{"formula": "bare monoclinic HfO2(-111)", "case": "C atom (bonded to H and 3 F) of intact adsorbed CHF3, coverage 0.76 per nm²", "xc": "r²SCAN ΔSCF on r²SCAN+rVV10 geometries", "remark": "not checked against measurements", "ΔBE_i(C 1s) vs. gas-phase CHF₃, C bonded to H and 3 F [eV]": 0.52}
{"formula": "bare α-Al2O3(1-102)", "case": "C atom (in C2H3O2; bonded to 2 O and C) of reacted acetic acid (split into C2H3O2 (on Al) and H (on O)), coverage 0.82 per nm²", "xc": "r²SCAN ΔSCF on r²SCAN+rVV10 geometries", "remark": "not checked against measurements; other products may be lower", "initial-state C 1s binding energy shift with respect to C bound to 2 O and another C in gaseous AcOH [eV]": 0.91}